Calculated properties

Pb3W2O9 [R-3c, #167]
functional: PBE
conduction-band effective mass: 1.71 m_e

ordered Ge0.5Si0.5O2 [C2, #5], ε_[100] = +0.75%, uniaxial
functional: PBE
remark: doubtful
hole effective mass (harmonic mean over directions): 4.409 m_e

NbMo2ReS8 [P3m1, #156], under biaxial strain of -1.5% in the (0001) plane
functional: rev-vdW-DF2
out-of-plane strain normal to (0001): 0.500 %

NiCu2 [I4/mmm, #139], (001) biaxial strain, ε_∥ = +1.6%, ε_⊥ = 0
functional: PET-MAD-S 1.6 (machine-learned potential)
remark: without LO-TO splitting
highest-frequency Γ mode without LO–TO splitting: 235 cm^-1